At the HSE level, a neighbouring Nb_Mo + P_S defect pair in a free-standing 2H-MoS2 monolayer (remark: a lower bound, as the guest's own compounds aren't counted; not checked against measurements) shows a formation energy when neutral (Mo-rich, with Nb from bcc Nb and P from black P) of 0.33 eV and a formation energy when neutral (S-rich, with Nb from bcc Nb and P from black P) of -1.13 eV.